HISS predicts that FrAgF5 in C2/m has a lowest Γ-point phonon frequency excluding acoustic modes (imaginary reported as negative) of 32.89 1/cm.
HSE06 gives triclinic Ir4Bi3SbP4 in P1, No. 1 a V/N of 19.2 Å^3/atom.
r2SCAN gives ZrRuRhGa in F-43m (+3.38% shear strain between [110] and [001]) (remark: without LO-TO splitting) a top zone-centre optical mode of 223 1/cm.
r2SCAN gives tetragonal scandium tin telluride (ScSnTe) in P4/nmm, No. 129 (under biaxial strain of +1% in the (001) plane, other dimensions fixed) (remark: without LO-TO splitting) a top zone-centre optical mode of 182 1/cm.